NbMo [Pm-3m] by PBE -> density ρ 9.352 g/cm^3, ⟨dNN⟩ 2.793 Å, cell parameter a 3.225 Å, mean bond length between the Mo site and its 8 nearest neighbours 2.793 Å